Simulation summary

r²SCAN with HSE06 band edges run on AgSnO5As (space group C2/c), Ag on the Sn site (AgSn) (remark: further charges may be stable) finished: N_unpaired (q = 0) = 1, N_unpaired (q = -1) = 0.00, N_unpaired (q = -2) = 1
r²SCAN+rVV10 with HSE06 band edges run on B1 barium monoselenide, O-on-Se substitution (OSe) finished: N_unpaired (q = +2) = 0.00, N_unpaired (q = +1) = 1, N_unpaired (q = 0) = 0.00